Computed values

AlTiY [No. 129]
functional: MACE-MPA-0 (machine-learned potential)
volume: 22.7 A^3/atom

Mn2CaAs2 [No. 11]
functional: HSE06 hybrid DFT
remark: doubtful: it relaxed to a cell whose proportions differ from the given one's by over 8%
volume: 22.3 A^3/atom

SnCu2Cl6 [No. 146], +3% (0001) biaxial strain
functional: r²SCAN+D3(BJ)-ATM+SOC
volume: 24.2 A^3/atom

AuIr2 [No. 139]
functional: HSE06 hybrid DFT
volume: 15.3 A^3/atom

CuC2N3 [No. 63], -2% (001) biaxial strain
functional: rVV10
volume: 13.0 A^3/atom

InTlNa2Br4 [No. 10], -1.5% uniaxial deformation along [100]
functional: HSE06 hybrid DFT
volume: 32.1 A^3/atom

GaZnIr2 [No. 123]
functional: HSE06 hybrid DFT
volume: 13.6 A^3/atom

Pt3Ru6Nb2Ta [No. 12]
functional: WC
volume: 14.7 A^3/atom